compound & space group & system & theory & result \\
\hline
Y$_2$PtSi & P2$_1$/m, no. 11 & (001) surface, 21.9 Å slab & r²SCAN & computed bandgap energy 0.00 eV \\
Ti$_2$ZnAl$_3$ & P6$_3$/mmc, no. 194 & neutral Ti vacancy defect (Vac$_{\mathrm{Ti}}$), 36 atoms/cell & HSE & density of states within about 0.4 eV of the Fermi energy 0.379 states/eV per atom \\